Experimentally, unstrained Ni3Al (Pm-3m) has a saturation moment per atom of 0.0563 μB (magnetization measurement). HSE06 gives γ′-trinickel aluminide [Pm-3m, cubic] (under uniaxial strain of +1.6% in the [111] direction) a total magnetic moment per atom of 0.3 μB per atom. PBEsol gives K$_{3}$Ag$_{2}$AuAs$_{2}$ [C2/m, monoclinic] ((001)-plane biaxial strain: +2.4%) a V/N of 28 Å3/atom. M06-SX gives Pb$_{5}$HgS$_{4}$Se$_{2}$ [P-6m2, hexagonal] a calculated E$_{g}$ (direct) of 1.935 eV. PBEsol predicts that In3Al2PSb4 [C2] (+3% biaxial strain in the (001) plane, other dimensions held) (remark: doubtful: two programs disagree under PBEsol) has a strain energy E$_{s}$ of 17.59 meV per atom. SevenNet-0 (machine-learned potential) gives Lu2TaNbO8 [P2] (remark: doubtful: it relaxed to a cell whose proportions differ from the given one's by over 8%) a V/N of 13 Å3/atom. r2SCAN predicts that Cr$_{6}$AlSi [P4/mmm, tetragonal] (remark: doubtful) has a formation energy per atom of -0.1 eV atom⁻¹. Experimentally, CaC2 (tetragonal, I4/mmm) at ambient pressure has a refractive index of 1.75 (at 589 nm, 298 K). PBEsol gives calcium dicarbide [I4/mmm, tetragonal] (at 6 gigapascals) a lowest q = 0 optical phonon frequency ν$_{opt}$ (minus sign if imaginary) of 284.2 cm-1, an orientationally averaged electronic relative permittivity ε$_{r}$,∞ of 4.523 and an orientationally averaged refractive index in the long-wavelength limit of 2.127. LAK gives B19 NbPt (shear strain of +1.2% between the [010] and [001] directions) a DOS near E$_{F}$ (about ±0.2 eV) of 0.812 states/eV per atom and an average v$_{F}$ of 4.266 10⁵ m/s. r2SCAN+D3(BJ) gives C$_{18}$H$_{12}$N$_{4}$ [P-1, triclinic] (at 1.5 gigapascals) (remark: doubtful) a direction-averaged hole mass m$_{h}$ (harmonic mean) of 0.575 m₀. r2SCAN predicts that FeCo$_{7}$ [P-6m2, hexagonal] has a V/N of 11 Å3/atom. RPA@r2SCAN gives InZrN$_{2}$ [P4/mmm, tetragonal] a formation energy per atom of -0.7 eV atom⁻¹. PBEsol predicts that Zr$_{6}$FeCu$_{5}$ [Immm, orthorhombic] has a D$_{calc}$ of 7.713 g/cm3, a mean NN distance of 2.726 Å, a length of lattice vector a of 4.532 Å, a cell length b of 6.479 Å, a unit-cell parameter c of 13.51 Å and a ⟨d⟩ from the Cu site to its 14 NNs of 2.967 Å. r2SCAN gives ordered Mg$_{0.25}$Hg$_{0.25}$Zn$_{0.5}$Te$_{0.25}$Se$_{0.75}$ [Cc, monoclinic] a direction-averaged hole mass m$_{h}$ (harmonic mean) of 0.248 m₀ and an E − E(Cm order, 67% unlike pairs) of -2.772 meV per atom. HSE06+D3(BJ) predicts that H$_{5}$PCl$_{2}$ [Imm2, orthorhombic] (remark: without LO-TO splitting) has a highest-frequency Γ mode without LO–TO splitting of 2416 cm-1. LDA predicts that Pd$_{3}$Cu$_{7}$ [C2/m, monoclinic] has a DOS near E$_{F}$ (about ±0.2 eV) of 0.314 states/eV per atom. BEEF-vdW gives MgCu$_{4}$P$_{2}$ [R-3m, rhombohedral] a DOS near E$_{F}$ (about ±0.2 eV) of 0.148 states/eV per atom.